First-principles data

With r²SCAN with half a core hole, we obtain for an O atom (neighbours Zn at 1.90 Å (which has 3 O), In at 2.05 Å (5 O), Zn at 2.09 Å (4 O)) in a-InGaZnO (In:Ga:Zn = 2:2:1) (quenched sample no. 7, free of defects, convolved with a 1 eV broadening function, energies calibrated on the observed peak of ZnO) (remark: such values missed their lab check; a learned potential made the glass) an onset of the O K-edge absorption (where the cross-section reaches 0.25 Mb) of 530.81 eV, a centroid of the O K-edge absorption (over 528 to 548 eV) of 538.43 eV, a peak energy of the O K-edge absorption (1st of 4 peaks) of 533.3 eV, a peak energy of the O K-edge absorption (2nd of 4 peaks) of 536.2 eV, a peak energy of the O K-edge absorption (3rd of 4 peaks) of 538.9 eV and a peak energy of the O K-edge absorption (4th of 4 peaks) of 545.2 eV.
Calculations on an O atom (neighbours In at 2.07 Å (which has 5 O), In at 2.10 Å (6 O), In at 2.17 Å (6 O)) in a-InGaZnO (In:Ga:Zn = 4:2:3) (quenched sample no. 5, free of defects, convolved with a 1 eV broadening function, energies calibrated on the observed peak of ZnO) with r²SCAN with a full core hole (remark: such values missed their lab check; a learned potential made the glass) yield an onset of the O K-edge absorption (where the cross-section reaches 0.25 Mb) of 531.21 eV, a centroid of the O K-edge absorption (over 528 to 548 eV) of 538.20 eV, a peak energy of the O K-edge absorption (1st of 2 peaks) of 532.7 eV and a peak energy of the O K-edge absorption (2nd of 2 peaks) of 537.4 eV.